{"compound": "alpha-Al2O3", "space_group": "R-3c", "system": "N on O's site next to a vacancy of Al", "method": "PBE0", "remark": "N_O–v_Al(+2) can rearrange into a lower defect; N_O–v_Al can rearrange into a lower defect", "transition level above valence band (+4/+2) [eV]": 1.53}
{"compound": "monoclinic WO₃", "space_group": "No. 14", "system": "oxygen vacancy defect, crystallographic site 4e, x/a = 0.25, y/b = 0.18, z/c = 0.49", "method": "r2SCAN with HSE06 band edges", "remark": "further charges may be stable", "transition level above valence band (+2/+1) [eV]": 3.02, "transition level below conduction band (+2/+1) [eV]": 0.07, "transition level below conduction band (+1/0) [eV]": 0.02}
{"compound": "triclinic ScPSe₃S", "space_group": "No. 2", "system": "selenium vacancy defect, lattice site 2i, frac. coords [0.12, 0.54, 0.79]", "method": "DD-RSH-CAM", "remark": "further charges may be stable", "transition level above valence band (+2/+1) [eV]": 0.35, "transition level below conduction band (+2/+1) [eV]": 2.00, "transition level above valence band (+1/0) [eV]": 0.77, "transition level below conduction band (+1/0) [eV]": 1.58}
{"compound": "monoclinic ordered CaSe₀.₂S₀.₈", "space_group": "No. 12", "system": "sulfur vacancy defect, lattice site 4i, frac. coords [0.4, 0, 0.1]", "method": "DD-RSH-CAM", "remark": "further charges may be stable", "transition level above valence band (+2/+1) [eV]": 2.00, "transition level below conduction band (+2/+1) [eV]": 1.99, "transition level above valence band (+1/0) [eV]": 3.04, "transition level below conduction band (+1/0) [eV]": 0.96}
{"compound": "bixbyite In₂O₃", "space_group": "No. 206", "system": "tantalum dopant on an indium site, on the 24d position, fractional coordinates 0.28, 0, 0.25", "method": "r2SCAN with HSE06 band edges", "remark": "further charges may be stable; Its formation energy is below zero at every Fermi level, so either the crystal takes up this defect in bulk, or a competing phase that would limit it isn't listed", "transition level above valence band (+2/+1) [eV]": 2.50, "transition level below conduction band (+2/+1) [eV]": 0.10, "transition level below conduction band (+1/0) [eV]": 0.03}
{"compound": "SrY2O4", "space_group": "Fd-3m", "system": "F on O's site", "method": "HSE06", "remark": "further charges may be stable", "transition level above valence band (+1/-1) [eV]": 5.13, "transition level below conduction band (+1/-1) [eV]": 0.15}
{"compound": "cubic perovskite SrSiO₃", "system": "phosphorus dopant on a silicon site", "method": "r2SCAN with HSE06 band edges", "transition level above valence band (+1/-1) [eV]": 3.71, "transition level below conduction band (+1/-1) [eV]": 1.00}
{"compound": "tetragonal Cu₂MgSnTe₄", "space_group": "No. 82", "system": "zinc dopant on a copper site, Wyckoff position 2a (0, 0, 0)", "method": "HSE06", "transition level above valence band (+1/0) [eV]": 0.69, "transition level below conduction band (+1/0) [eV]": 0.02}